When Li2SnWO6 [R3] is calculated with HSEsol, the calculated band gap is 3.90 eV.

We ran PET-OMat-S (machine-learned potential) on Bi2CaMn [No. 119] and found that its bulk modulus is 40 GPa.

We ran MACE-MPA-0 (machine-learned potential) on CoOSZn [No. 156] (biaxially strained by +1.2% in the (0001) plane) and found that its energy relative to the unstrained cell is 1.389 meV/atom and its mean in-plane stress, positive in tension is 1.140 GPa.

When double perovskite La2CrFeO6 [R-3] (-3% uniaxial strain along [0001]) is calculated with PBE (remark: not the ground state), the lattice constant a is 5.655 Å, the lattice constant c is 12.99 Å, the density is 6.668 g/cm³, the mean distance to the nearest neighbour is 2.070 Å, the shortest distance from Fe to its first shell of neighbours is 2.025 Å and the longest distance from Fe to its first shell of neighbours is 2.025 Å.

When ordered TiGa0.5Al0.5 [No. 65] (biaxially strained by +0.75% in the (100) plane) is calculated with PBEsol, the volume is 15.6 Å³/atom.

We ran PBE+U on Al8GdTc4 [No. 139] and found that its net magnetic moment is 0.55 μB/atom.

We ran PET-OMat-S (machine-learned potential) on Hg5MgSe3Te3 [No. 156] and found that its shear modulus (Hill average) is 12.85 GPa, its Young's modulus (Hill average) is 34.48 GPa, its elastic constant C11 is 55.48 GPa, its elastic constant C12 is 30.44 GPa, its elastic constant C13 is 23.77 GPa and its elastic constant C33 is 59.94 GPa.

When As2In6PSb3 [No. 8] is calculated with PW91, the density of states within about 0.4 eV of the Fermi level is 0.431 states/eV per atom.